Simulation summary

CoIn₂ (I4/mcm, No. 140); GGA-PBEsol; wavenumber of the lowest-lying optical phonon at the Brillouin zone centre (negative if imaginary) 42.88 cm^-1
In5P3As2 (R-3m); SevenNet-0 (machine-learned potential); Voigt–Reuss–Hill shear modulus 36.41 GPa; Hill-averaged Young's modulus 93.85 GPa; second-order elastic constant C11 119.5 GPa; second-order elastic constant C12 47.29 GPa; second-order elastic constant C13 53.21 GPa; second-order elastic constant C33 119.9 GPa
HfSnSe2Te2 (C2/m), (100) surface, 12.4 Å film; r2SCAN-L; density of states within about 0.2 eV of the Fermi energy 0.263 states/eV per atom
U₄Re₇Si₆ (Im3̄m, No. 229), neutral silicon vacancy (V_Si), 34 atoms per supercell; GGA-PBEsol; density of states within about 0.4 eV of the Fermi energy 1.002 states/eV per atom
Y₈SiTe₃Se₃ (R3̄m, No. 166), neutral tellurium on the selenium site (Te_Se), 30-atom cell, μi = μi(pure element); GGA-PBEsol; formation energy E_f 1.24 eV
Y4N2S2Se (C2/m); PET-MAD-S 1.6+D3(BJ) (machine-learned potential) (remark: without LO-TO splitting); highest phonon wavenumber at q = 0 (without LO–TO splitting) 664 cm^-1
ordered Hf₀.₇₅Zr₂.₂₅O (R32, No. 155); GGA-PBEsol; density of states within about 0.4 eV of the Fermi energy 0.599 states/eV per atom
PbF3 (Fm-3m), (001) surface, 18.0 Å film; HSE; calculated band-gap energy 3.59 eV
Ge4SSe3 (P21/m), sheet, 2 layers; GW (G0W0@r2SCAN); calculated smallest direct gap 1.958 eV
CsAsH (C2/m), (010) surface, 14.1 Å film; HSEsol; calculated smallest direct gap 0.804 eV
CoPdNi₂ (I4̄m2, No. 119), (100) surface, t_film = 5.4 Å; HSE (remark: doubtful: the cells may be in different spin or electronic states, so their differences needn't come from the stated change); net magnetic moment μ 1.07 μB/atom
CoNi₂ (P3̄m1, No. 164); EAM (force field) (remark: without LO-TO splitting); highest phonon wavenumber at q = 0 (without LO–TO splitting) 278 cm^-1
HfIn₂ (Cmmm, No. 65); DFT-LDA (remark: doubtful: it includes the strain energy of another functional's geometry); E_form -0.21 eV/atom
GdCd₃ (P6₃/mmc, No. 194), (0001) surface, t_film = 4.9 Å; r²SCAN (remark: doubtful); work function Φ 3.82 eV
CuAl₁₁ (C2/m, No. 12); EAM (force field); mean atomic volume 16.4 Å³ per atom
KMg₂Cd₂As₃ (R3̄m, No. 166), (112̄0) surface, t_film = 8.8 Å; HSE; mean nearest-neighbor separation 2.704 Å; height difference between the highest and lowest nuclei in the film 7.440 Å; shortest interatomic distance 2.543 Å
MnCuGa, (112̄0) slab, t ≈ 8 Å, outermost Cu atoms replaced with Ag; HISS; calculated band-gap energy 0.00 eV
Nb₃In (P4/mmm, No. 123); HSE12s; density of states within about 0.2 eV of the Fermi energy 0.505 states/eV per atom
Rb₂AgVSe₄ (Fddd, No. 70), (100) surface, t_film = 7.4 Å; HSE; net magnetic moment μ 0.10 μB/atom
pentavanadium octasulfide (C2/m, No. 12), indium-for-vanadium substitution (In_V) (site 3 of 3), on 1 of 10 sublattice sites; PBEsol+DMFT; largest lasting magnetic moment of any d shell in the paramagnetic regime 1.998 Bohr magnetons; largest instantaneous d-shell moment m_inst 2.443 Bohr magnetons
ScPtSn (F4̄3m, No. 216), (110) surface, t_film = 4.5 Å; BEEF-vdW; γ_surf 1.16 J/m^2
ScZrIrAg (F4̄3m, No. 216), (110) surface, t_film = 4.7 Å; HSE; calculated band-gap energy 0.00 eV
IrRhPt₄Al₈ (P2/m, No. 10); r²SCAN; ρ_calc 10.13 g/cm^3; mean nearest-neighbor separation 2.535 Å; unit-cell edge length a 7.277 Å; b lattice parameter 4.222 Å; unit-cell edge length c 7.309 Å; β angle of the conventional unit cell 109.5 °
Ag₃Cu₃Al (R3m, No. 160), palladium-for-silver substitution (Pd_Ag) (site 3 of 3), on 1 of 12 sublattice sites; BEEF-vdW; density of states within about 0.4 eV of the Fermi energy 0.280 states/eV per atom
CrPd₄Au₄ (I4/mmm, No. 139), (110) surface, t_film = 11.9 Å; GGA-PBEsol (remark: not the ground state); γ_surf 1.41 J/m^2
D022 TaPd₃, magnesium-for-palladium substitution (Mg_Pd) (site 1 of 2), on 1 of 27 sublattice sites; OFR2 (remark: doubtful: it includes the strain energy of another functional's geometry); energy of substitution 0.66 eV
CsKCd₂Sb₂ (P3̄m1, No. 164), silver-for-cadmium substitution (Ag_Cd), on 1 of 8 sublattice sites; HSE (remark: doubtful: a missing or small moment may come from starting with too little spin, or none); calculated largest eigenvalue gap in the neighborhood of the Fermi level 0.553 eV; calculated energy separation between the highest filled and lowest empty states 0.000 eV; total spin moment ms of the cell 0.000 Bohr magnetons; largest local magnetic moment (spin contribution) 0.000 Bohr magnetons
SrCaIrAuIn₄ (P1, No. 1); PET-OMat-S (machine-learned potential); mean atomic volume 24.6 Å³ per atom
Zr2RuGa3 (P63/mmc), neutral Ru vacancy, 36-atom cell; PBEsol+DMFT; largest lasting magnetic moment of any d shell in the paramagnetic regime 0.100 Bohr magnetons; largest instantaneous d-shell moment m_inst 1.517 Bohr magnetons
GaAlAsSb (Cm, No. 8), (010) surface, t_film = 10.6 Å; HSE03; work function Φ 4.46 eV
ordered AlP₀.₅As₀.₅ (Pca2₁, No. 29), neutral aluminum on the arsenic site (Al_As), 32-atom cell, μi = μi(pure element); r2SCAN+D3(BJ) (remark: doubtful: it includes the strain energy of another functional's geometry); formation energy E_f 2.79 eV
tin monocarbide (R3̄m, No. 166), lithium-for-tin substitution (Li_Sn), on 1 of 14 sublattice sites; r²SCAN; energy of substitution -0.69 eV